Simulation summary

When SiPh(OMe)3 adsorbed on amorphous SiO2 with 4.1 OH per nm² (molecular adsorption, coverage 0.69 nm⁻²) is calculated with ωB97M-V//r²SCAN+rVV10 (remark: the same calculation in r2SCAN+rVV10 missed its lab check; one small patch, and a learned potential made the glass; the surface is metastable, as it has a lower form), the adsorption energy (negative if bound) is -1.53 eV.